DFT results

Within the study of adsorption in HSE06 (starting from r2SCAN's structures), the Nb4SiC3 (0001) surface in P6_3/mmc is found to have an O adsorption energy (HSE06) of -1.813 eV.